DFT results

Within one-shot HSE06 on r²SCAN+rVV10 orbitals and geometries, a vacuum-separated Hf0.5Zr0.5O2 (111) slab containing 5 cation planes and constructed from the non-centrosymmetric orthorhombic structure (space group Pca2_1) (polar axis c, Hf and Zr in alternate planes, with 1 × (O²⁻ added on the positive face and O²⁻ taken off on the negative face) per 45 Å² cell) (remark: this method missed its lab check; it may have no barrier to the lower form; only metastable; the k-mesh can miss a band edge) is found to have an ionisation energy (from the bulk band edge, polarization's positive face) of 9.33 eV and an ionisation energy (from the bulk band edge, polarization's negative face) of 6.39 eV. Within one-shot HSE06 on r²SCAN+rVV10 orbitals and geometries, a (111)-cut slab of r-phase (R3) HfO2 with 5 cationic layers and vacuum on both sides (indexed on a 5.1 × 5.1 × 5.1 Å cell, at +1.5% biaxial strain, bare, faces named by its polarization as cut) (remark: not checked against measurements; the film left that phase as it relaxed, and what it became depends on the search; the k-mesh can miss a band edge) is found to have an ionisation energy (polarization's positive face) of 5.79 eV, an ionisation energy (polarization's negative face) of 7.88 eV, an electron affinity (polarization's positive face) of 1.77 eV, an electron affinity (polarization's negative face) of 3.87 eV and a calculated band gap (counting any surface states) of 4.0 eV. Within one-shot HSE06 on r²SCAN+rVV10 orbitals and geometries, an M-phase (P21/c) ZrO2 (110) film with 8 layers of metal ions and vacuum on both sides (1 O replaced by 2 F apiece on each surface per 39 Å² cell) (remark: this method missed its lab check; the k-mesh can miss a band edge) is found to have an ionisation energy (from the bulk band edge, mean of both faces) of 9.05 eV.